| Crystal | System | Theory | Remark | Initial-state Bader charge of W (no core hole) [e] | Bader charge on W in the core-hole state, including the charge of the hole [e] | Full span of initial-state W 4f7/2 XPS shifts within the set of like atoms (highest − lowest) [eV] |
|---|---|---|---|---|---|---|
| pristine tungsten (110) substrate | surface W atom (bonded to H and 10 W; level with the adsorbate-free surface's top heavy atom; one of 2 alike) beside the adsorbed product of the step Et* → CH2=CH2* + H* (earlier: Et is adsorbed alone), areal coverage of 0.88 per square nanometer | r²SCAN on r²SCAN+rVV10 geometries | the product may have lower forms | 0.12 | -0.47 | 0.08 |